RPBE//rev-vdW-DF2 run on CCHCHCC on Mo(110) (remark: the same calculation in rev-vdW-DF2 missed its lab check) finished: formation energy (against CH4(g) and H2(g)) = 5.55 eV
DFT (LDA) run on zinc blende AlN co-doped with 25% Ca and 12.5% Ta on the cation sites, stress-free, one quasi-random Al30Ca12Ta6N48 cell (remark: not checked against measurements) finished: energy relative to the wurtzite phase = 58.2 meV per formula unit
ωB97M-V//ωB97X-D3(BJ) run on gas-phase dissociation SnEtCl2⁺ → SnEtCl + Cl⁺ (remark: not checked against measurements) finished: dissociation energy at 0 K = 7.95 eV
ωB97M-V//ωB97X-D3(BJ) run on homogeneous gas-phase protolytic reaction between MoO2Cl2 and N2H4 producing MoO2(NH2NH)Cl and HCl (remark: this method missed its lab check on transition metals' reaction enthalpies) finished: reaction enthalpy at 298 K = 11.4 kJ/mol, Gibbs energy of reaction at 100 °C and 1 bar = 17.4 kJ/mol, Gibbs energy of reaction at 200 °C and 1 bar = 18.7 kJ/mol, Gibbs energy of reaction at 300 °C and 1 bar = 19.9 kJ/mol, Gibbs energy of reaction at 400 °C and 1 bar = 20.9 kJ/mol